- otherwise H-covered Si(111), band of the umbrella of SiH3 bonded to Si (one mode per cell) at the reacting site after the step SiH4(g) → SiH3* + H* (at two neighbouring top atoms (bare Si and bare Si)), 1.2 nm² cell: r²SCAN+rVV10 (remark: not checked against measurements; this method's intensities are noisy on Si and Ge, and weak ones by twofold or more; the product may have lower forms) surface-normal component of the infrared intensity per cell 120 km/mol